Simulation summary

Calculations on rhenium in place of an tungsten atom in amorphous W$_{36}$Si$_{14}$N$_{50}$ (site-averaged) with PBEsol on r2SCAN geometries (remark: not checked against measurements; a learned potential made the glass; the electronic state varies in some hops; sites were chosen for an easy hop of the host's atom) yield a barrier to hop into a neighbouring W vacancy of 1.50 eV.
With RPBE on r2SCAN geometries, we obtain for lanthanum in place of an tungsten atom in amorphous WSi$_{2}$ (site-averaged) (remark: not checked against measurements; a learned potential made the glass; only 2 sites gave a value; sites were chosen for an easy hop of the host's atom) a barrier to hop into a neighbouring W vacancy of 0.97 eV.
With PBEsol on r2SCAN geometries, we obtain for Li on W's site in amorphous W50Si20N30 (mean over sites) (remark: not checked against measurements; a learned potential made the glass; other atoms move most in some hops; some hops end in hardly any well; only 2 sites gave a value; sites were chosen for an easy hop of the host's atom) a barrier to hop into a neighbouring W vacancy of 0.54 eV.